{"compound": "HfCl4 adsorbed on bare α-quartz SiO2(0001), closed by siloxane bridges", "system": "coverage 0.70 per nm², intact", "method": "RPA@PBEsol//r2SCAN+rVV10", "remark": "not checked against measurements", "adsorption energy (negative if bound) [eV]": -0.30}
{"compound": "Al(CH3CH(CH2)CH3)2(CH3CH(CH3)O) adsorbed on Al-terminated Al3Ti(110)", "method": "optB88-vdW//rev-vdW-DF2", "remark": "the same calculation in rev-vdW-DF2 missed its lab check on binding energies; some starts fell apart, so it may be short-lived", "harmonic free energy of adsorption at 10 Pa (200 °C) [eV]": -0.64, "harmonic free energy of adsorption at 10 Pa (300 °C) [eV]": -0.34, "harmonic free energy of adsorption at 10 Pa (400 °C) [eV]": -0.04}
{"compound": "the gas-phase ion-pair formation e⁻ + MoClBr → MoCl⁺ + Br⁻ + e⁻", "method": "CCSD(T)//ωB97X-D3(BJ)", "remark": "not checked against measurements", "thermochemical threshold energy at 0 K [eV]": 8.20}
{"compound": "O vacancy with one extra N atom near the interface between (001)-oriented bixbyite In₂O₃ and an amorphous Al₂O₃ overlayer", "system": "5.2 Å deep in a-Al₂O₃, measured from interface 1", "method": "HSE06", "remark": "one site in one model; the passivant doesn't stay bonded at the defect", "net spin moment (charge state +4) [μB]": 1, "length of the N atom's shortest bond, to O (charge state +4) [Å]": 1.141, "intrinsic atomic orbital (IAO) charge of the N atom (charge state +4) [e]": 0.18, "largest Hirshfeld spin of one atom, on N (charge state +4) [μB]": 0.56}
{"compound": "tin substituted for molybdenum at the (112)[11̄0] symmetrical tilt grain boundary in C11b-structured MoSi₂", "system": "one segregated atom for every 0.82 nm² of boundary", "method": "r²SCAN", "remark": "not checked against measurements", "segregation energy from a substitutional site in bulk MoSi2 (negative if bound) (most stable site) [eV]": -2.94}
{"compound": "amorphous indium zinc oxide with an atomic In:Zn ratio of 1:2", "system": "In atom (bonded to 6 O at 2.13 to 2.34 Å), undefected host, quenched structure no. 1", "method": "HSE06 on r2SCAN geometries", "remark": "such values missed their lab check, which had only other elements; a learned potential made the glass", "quadrupole coupling C_Q of ¹¹⁵In [MHz]": -83}
{"compound": "Ga₁₂PdY₄", "space_group": "Im3̄m, #229", "system": "DFT-r2SCAN optimised crystal structure", "method": "PBEsol + Boltzmann transport with a constant mean free path", "remark": "the same calculation in r2SCAN missed its lab check", "apparent carrier density from the size of the mean Hall coefficient at 295 K [×10²² cm⁻³]": 0.696, "Hall mobility at 295 K per nm of mean free path [cm²/(V s)]": 3.36}
{"compound": "step HCOOH* + F* → HCOO* + HF* on Mo(110) with a preadsorbed F coverage of 7.1 nm⁻²", "system": "1.12 nm² surface supercell", "method": "rev-vdW-DF2", "remark": "the layer rearranges into a higher form than its reference, and a lower one may exist", "O-H distance in the transition state (breaking bond) [Å]": 1.08, "H-F distance in the transition state (forming bond) [Å]": 1.35, "magnitude of the transition state's imaginary frequency (rigid slab) [cm-1]": 182, "net Bader charge on the adsorbate in the transition state [e]": -1.41, "zero-point correction to the forward barrier [eV]": -0.08}
{"compound": "zinc-blende InP", "space_group": "F-43m", "system": "Zr on In's site", "method": "DD-RSH-CAM", "remark": "a further charge may be stable; this method missed its lab check", "highest stable charge [e]": 1, "lowest stable charge [e]": 0.00}
{"compound": "the reaction CH3C(O)2CHC(CH2)O* + O* → CH3C(O)2CHC(CH)O* + OH* on Ru(10-15)", "method": "harmonic transition-state theory on r2SCAN+rVV10//rev-vdW-DF2", "remark": "the same calculation in rev-vdW-DF2 missed its lab check on barriers", "log10 of the forward rate constant in s⁻¹ (200 °C, per site at unit coverages)": -6.2, "log10 of the forward rate constant in s⁻¹ (300 °C, per site at unit coverages)": -2.9, "log10 of the forward rate constant in s⁻¹ (400 °C, per site at unit coverages)": -0.5, "log10 of the backward rate constant in s⁻¹ (300 °C, per site at unit coverages)": 3.9}
{"compound": "elementary step RhCl(PF₃)₂* → RhCl(PF₃)* + PF₃* over Rh(111) in the presence of 5.7 preadsorbed NH species per nm²", "system": "1.57 nm² surface supercell", "method": "harmonic transition-state theory on RPBE//rev-vdW-DF2", "remark": "the barrier may be too high, as the path starts above the reactants' lowest state; an earlier saddle may be higher; may be too fast, as any rise to the separated fragments isn't counted", "log10 of the forward rate constant in s⁻¹ (200 °C)": 2.3, "log10 of the forward rate constant in s⁻¹ (300 °C)": 4.0, "log10 of the forward rate constant in s⁻¹ (400 °C)": 5.2, "log10 of the reaction probability per collision from the gas (300 °C, if the layer doesn't block it)": -3.7}
{"compound": "Ge₄Se₃S", "space_group": "P1̄, #2", "system": "Cl-on-S substitution (Cl_S), ordered alloy", "method": "r2SCAN+rVV10", "Bader charge of the Cl atom (defect charge +1) [e]": -0.61}
{"compound": "β-Si₃N₄ (0001) slab with 6.0 surface NH₂ and 6.0 surface NH per square nanometer", "system": "etch step (*N)2(*NH)SiF + FNO(g) → (*N)2SiF2 + *NH(NO) (FNO breaking the Si-N back bond (to *NH)), surface unit cell of 1.50 nm²", "method": "HSE06-D3(BJ)//r2SCAN+rVV10 with a ωB97M-V cluster correction", "remark": "not checked against measurements", "adsorption energy before reaction (negative if bound) [eV]": -0.13, "reaction energy (from the separated reactants to the product) [eV]": 0.81}
{"compound": "adsorbed WOF₃ on Si-terminated tetragonal WSi₂(112)", "method": "r2SCAN+rVV10//rev-vdW-DF2", "remark": "the same calculation in rev-vdW-DF2 missed its lab check on binding energies; some starts fell apart, so it may be short-lived", "harmonic free energy of adsorption at 10 Pa (200 °C) [eV]": -2.14, "harmonic free energy of adsorption at 10 Pa (300 °C) [eV]": -1.84, "harmonic free energy of adsorption at 10 Pa (400 °C) [eV]": -1.54}
{"compound": "wurtzite GaN with Zn on 8.33% of the cation sites and Zr on 8.33% of the cation sites", "system": "(0001) film at -2% biaxial strain, one quasi-random Ga40Zn4Zr4N48 cell", "method": "r2SCAN+rVV10", "mean Bader charge of Ga [e]": 1.66, "mean Bader charge of Zn [e]": 1.12, "mean Bader charge of Zr [e]": 2.28, "mean Bader charge of N [e]": -1.67}
{"compound": "fluorinated bixbyite In₂O₃(111), F areal density 3.4 × 10¹⁴ cm⁻²", "system": "reaction In(OCH3)2* + F* + CH3OH(g) → In(OCH3)3* + HF(g) at a top In atom (originally bonded to 3 O and 3 F), surface unit cell of 1.78 nm²", "method": "rev-vdW-DF2//r2SCAN+rVV10", "remark": "not checked against measurements", "reaction energy of the ligand's uptake [eV]": 0.13}
{"compound": "the gas-phase dissociation Re(OH)⁺ → Re⁺ + OH", "method": "ωB97M-V//ωB97X-D3(BJ)", "remark": "not checked against measurements; unsure, as CCSD(T) disagrees; includes a large, rough spin-orbit shift", "dissociation energy at 0 K [eV]": 3.57}
{"compound": "amorphous oxide with a metal composition of In:Ga:Zn = 1:1:4", "system": "Zn atom (bonded to 4 O; 2.42 Å from the defect) at interstitial H (charge +1; as a hydroxyl; nearest metals Zn at 2.3 Å, Zn at 2.4 Å, Zn at 2.4 Å, In at 2.5 Å and Zn at 2.6 Å)", "method": "r²SCAN", "remark": "not checked against measurements; a learned potential made the glass; includes a lasting rearrangement of the glass; without the cell's charged background, about 0.2 eV higher per unit of positive charge; with the core hole its sign may differ", "initial-state Zn 1s binding-energy shift (relative to its element's mean in the defect-free film) [eV]": 0.01, "initial-state Zn 1s binding-energy shift (relative to the same atom without the defect) [eV]": 0.21}
{"compound": "amorphous oxide with a metal composition of In:Ga:Zn = 10:1:1", "system": "O atom (bonded to 2 In, 1 Ga and 1 Zn; to 2 In and 1 Ga without the defect; 2.51 Å from the defect) at an O vacancy holding two H (charge +2; as one H on metal and a hydroxyl; the missing O was bonded to 2 In, 1 Ga and 1 Zn; nearest metals In at 2.1 Å, Zn at 2.2 Å, In at 2.2 Å, Ga at 2.4 Å and Ga at 3.7 Å)", "method": "r²SCAN", "remark": "not checked against measurements; a learned potential made the glass; without the cell's charged background, about 0.2 eV higher per unit of positive charge; with the core hole its sign may differ", "initial-state O 1s binding-energy shift (relative to its element's mean in the defect-free film) [eV]": 0.81, "initial-state O 1s binding-energy shift (relative to the same atom without the defect) [eV]": 0.71}
{"compound": "cation-terminated In₀.₅Ga₀.₅As(001) capped with Al₂O₃", "system": "Al atom (bonded to 4 O at 1.78 to 2.12 Å; 1.7 Å from the defect's centre; 2.0 Å into the amorphous Al2O3 from the interface) at an O vacancy (charge 0; 3.3 Å into the amorphous Al2O3 from the interface) in a stack", "method": "HSE06 ΔSCF", "remark": "atoms' shifts narrowly missed their lab check; one small model of the interface; the alloy is an ordered stand-in; the frozen core made Al's shifts 12% off in test molecules", "core-level Al 2p binding-energy shift (relative to the same atom without the defect) [eV]": -0.22}
{"compound": "Si:ZrO₂, monoclinic P21/c, with Si on 6.25% of cation sites and uncompensated V_O on 1.56% of O sites", "system": "zero stress, one Zr₃₀Si₂O₆₃ special quasirandom structure (SQS)", "method": "r²SCAN", "remark": "not checked against measurements", "energy relative to the polar Pca21 phase [meV per formula unit]": -42.2}
{"compound": "Li:ZrO₂ in the antipolar Pbca phase, 6.25 cation% Li, with compensating V_O on 4.69% of O sites", "system": "zero stress, one Zr₃₀Li₂O₆₁ special quasirandom structure (SQS)", "method": "LDA", "remark": "not checked against measurements", "shortest edge of the pseudocubic cell [Å]": 4.975, "middle edge of the pseudocubic cell [Å]": 5.069, "longest edge of the pseudocubic cell [Å]": 5.186}
{"compound": "4H-SiC", "system": "pair made of an O interstitial and a N interstitial (Oᵢ–Nᵢ), 4H polytype, charge 0, spin 1/2, about Cs symmetry, nucleus: Si with 1 O at 1.81 Å, 1 N at 1.83 Å and 3 C at 1.88 to 1.92 Å, 1.83 Å from the atom with the most spin", "method": "DD-PBE0 on HSE06 geometries", "remark": "this charge is never the stable one; the isotropic part lacks core polarization", "isotropic ²⁹Si hyperfine coupling a [MHz]": 18.3, "axial ²⁹Si hyperfine coupling b (A∥ = a + 2b) [MHz]": 0.70}
{"compound": "wurtzite AlN with Mg on 8.33% of the cation sites and Ge on 8.33% of the cation sites", "system": "stress-free, one quasi-random Al40Mg4Ge4N48 cell, single domain", "method": "r²SCAN", "remark": "not checked against measurements", "elastic constant C11 [GPa]": 383, "elastic constant C12 [GPa]": 131, "elastic constant C13 [GPa]": 101, "elastic constant C33 [GPa]": 359, "elastic constant C44 [GPa]": 115}
{"compound": "polar orthorhombic (Pca21) ZrO2 with Mg on 3.12% of the cation sites and compensating vacancies on 1.56% of the O sites", "system": "(111) film at +2% biaxial strain, one quasi-random Zr31MgO63 cell, uniform polarization reversal with oxygen crossing the cation planes, through Pbcm", "method": "r2SCAN+rVV10", "remark": "this method missed its lab check; real films switch at far lower fields", "intrinsic coercive field from the path's steepest slope (forward) [MV/cm]": 15.1, "intrinsic coercive field from the path's steepest slope (backward) [MV/cm]": 13.9}
{"compound": "Cu", "space_group": "Fm3̄m, #225", "system": "free-standing 4.05 nm thick (110) film, d = 32 ML, current parallel to [001], T = 300 K", "method": "PBEsol on rescaled r2SCAN geometries", "remark": "not checked against measurements", "ballistic conductance per width [G₀/nm]": 50.5, "ballistic conductance per cross-sectional area [×10¹⁵ S/m²]": 0.970, "ratio to the bulk's ballistic conductance per area": 0.868, "ratio to the bulk's conductivity (at the same constant relaxation time)": 0.797}
{"compound": "α-PbO₂-type polymorph of TiO₂ with 1 substitutional Pb (Ti site) and 1 O vacancy per 16 TiO₂ units", "system": "stress-free, lowest-energy arrangement identified", "method": "PBEsol", "remark": "the same calculation in r2SCAN+rVV10 missed its lab check; the rutile cell is partly reconstructed; the rutile cell can't hold a distortion that may lower it; the α-PbO2-type cell is partly reconstructed; these methods wrongly put other TiO2 phases below rutile; the α-PbO2-type cell's phonons weren't tested", "energy relative to the rutile phase [meV per formula unit]": -49.1}
{"compound": "a free-standing (112) film of 8 cation layers cut from tetragonal (P42/nmc) HfO2", "system": "indexed on a 3.6 × 3.6 × 5.2 Å cell, with 3 HCl taken up on each face per 36 Å² cell", "method": "one-shot HSE06 on r2SCAN+rVV10 orbitals and geometries", "remark": "not checked against measurements; it may have no barrier to the lower form; only metastable", "surface energy (mean of both faces, relative to the crystal and free HCl at 0 K) [J/m²]": -0.09, "energy relative to the bulk monoclinic (P21/c) phase and free HCl at 0 K [meV per cation]": 129.6, "energy change from the bare film (per HCl taken up, negative if favorable) [eV]": -1.350}
{"compound": "amorphous In-Ga-Zn oxide (In:Ga:Zn = 1:1:2)", "system": "Zn atom (bonded to 4 O at 1.93 to 2.04 Å) (the lower in coupling of 2 such), defect-free, quenched sample 4", "method": "HSE06 on r2SCAN geometries", "remark": "such values missed their lab check; a learned potential made the glass", "quadrupole coupling C_Q of ⁶⁷Zn [MHz]": -15.2}
{"compound": "wurtzite GaN with Mg on 25% of the cation sites and Zr on 25% of the cation sites", "system": "stress-free, one quasi-random Ga24Mg12Zr12N48 cell", "method": "r2SCAN+rVV10", "remark": "not checked against measurements", "electromechanical coupling kt² [%]": 23.4}
{"compound": "2H-AlN", "system": "Au interstitial (Auᵢ), chemical potentials referenced to the elemental phases", "method": "r2SCAN with HSE06 band edges", "remark": "a lower state may be missing; not checked against measurements", "formation energy with Fermi level in mid gap [eV]": 8.41, "most stable charge with Fermi level in mid gap [e]": 1}
{"compound": "amorphous gallium zinc oxide with an atomic Ga:Zn ratio of 1:2", "system": "O atom (bonded to 2 Ga and 1 Zn; 3.50 Å from the defect) at interstitial H (charge -1; as a hydroxyl; nearest metals Zn at 2.4 Å, Ga at 2.4 Å, Zn at 2.4 Å, Zn at 2.7 Å and Zn at 2.7 Å)", "method": "LAK on r2SCAN geometries", "remark": "such values missed their lab check; a learned potential made the glass; metals trap two of the electrons, and in HSE06 such forms are almost never as stable as charge +1", "quadrupole coupling C_Q of ¹⁷O [MHz]": 4.65}